With r²SCAN, we obtain for Na3TeF (Pm-3m) a ΔH_f of -1.86 eV per atom.

With r2SCAN+rVV10, we obtain for monoclinic Rb2(NO2)(OH)·H2O (Pm, #6) a ΔH_f of -1.18 eV per atom.

Calculations on tetragonal BaK4P2Se (I4/mcm, #140) with r2SCAN+rVV10 yield a ΔH_f of -0.91 eV per atom.

With r²SCAN, we obtain for Mo6AgS8 Chevrel phase a ΔH_f of -0.75 eV per atom.